We ran LDA on the (101) face of Ag₂ScY₃ (P4/mmm, #123) (10.2 Å slab) and found that its density of states N(E) averaged over approximately EF ± 0.2 eV is 1.231 states/eV per atom.
When AlOTi₃ (Cmcm, #63) is calculated with r2SCAN+D3(BJ), the density of states N(E) averaged over approximately EF ± 0.2 eV is 0.570 states/eV per atom.